r²SCAN predicts that Y3Zn2Al in P-3m1 has a N(E_F) of 0.70 per eV per atom. r²SCAN+U gives Cu2Fe3V(PO4)6 in P1 a Pugh's ductility index (B/G) of 2.68, a longitudinal sound velocity of 7.30 km s⁻¹, a transverse sound velocity of 3.64 km s⁻¹, an average sound speed v_avg of 4.09 km s⁻¹, a θ_D of 533 K and a minimum lattice thermal conductivity of 1.6 W/mK.